Simulation summary

LDA on r2SCAN+rVV10 geometries run on a shorted capacitor of wurtzite Al0.75Sc0.25N (0001) between Ni(111) electrodes, 8 cation planes thick, ordered alloy with zigzag chains of the rarer cation, fcc Ni strained to fit the film, abrupt single-domain model (remark: not checked against measurements) finished: electric field in the film perpendicular to the interfaces (positive in the polarisation direction) = 1.5 MV/cm
PBEsol on r2SCAN+rVV10 geometries run on wurtzite Al0.67Sc0.33N(0001) film sandwiched between Ti-terminated TiN(111) electrodes under short-circuit conditions, 8 cation planes thick, ordered alloy with zigzag chains of the rarer cation, rock-salt TiN strained to fit the film, abrupt single-domain model, with 2/3 N added for each outermost cation at its top interface, polarized away from the top interface (remark: not checked against measurements; the electrode is strained by up to 5.6%; an electrode reconstructed) finished: electric field in the film perpendicular to the interfaces (positive in the polarisation direction) = -1.2 MV/cm
RPBE on r2SCAN+rVV10 geometries run on a shorted capacitor of polar (Pca21) Hf0.5Zr0.5O2 (111) between Ru(0001) electrodes, 6 cation planes thick, ordered alloy, hcp Ru strained to fit the film, abrupt single-domain model, polarization counted from cubic fluorite, with Ta in place of all the outermost cations and 1/2 O added for each outermost cation at its top interface, polarized toward the top interface (remark: not checked against measurements; the film became distorted at an interface) finished: electric field in the film perpendicular to the interfaces (positive in the polarisation direction) = -2.6 MV/cm
TASK on r2SCAN+rVV10 geometries run on ferroelectric Pca2_1 Hf0.5Zr0.5O2(001) film sandwiched between W(110) electrodes under short-circuit conditions, 8 cation planes thick, ordered alloy, bcc W strained to fit the film, abrupt single-domain model, polarization counted from cubic fluorite, with W in place of all the outermost cations and 1 O added for each outermost cation at its top interface, polarized toward the top interface (remark: not checked against measurements) finished: electric field in the film perpendicular to the interfaces (positive in the polarisation direction) = -0.5 MV/cm